{"compound": "clinopyroxene CaZnGe2O6", "method": "r²SCAN", "calculated minimum vertical band gap [eV]": 3.349}
{"compound": "Ca3Ga4Al2", "space_group": "C2/m", "system": "(010) surface, 8.8 Å film", "method": "HSE06", "remark": "doubtful: it includes the strain energy of another functional's geometry", "surface energy [J m⁻²]": 1.02}
{"compound": "PrTeCl", "space_group": "P4/nmm, No. 129", "system": "Se atom occupying a Cl lattice site, 25% Se-doped", "method": "PBEsol+SOC", "remark": "doubtful", "net μ_spin per cell [μ_B]": 7.27, "highest spin magnetic moment among all atomic sites [μ_B]": 1.839, "max. abs. orbital moment on a single atom [μ_B]": 1.769}
{"compound": "ScIn3Al4N8", "space_group": "P3m1", "system": "Pb substituting for In (site 3 of 3), 1 in 9", "method": "MS-B86bl", "remark": "doubtful: it includes the strain energy of another functional's geometry", "substitutional energy [eV]": 2.20}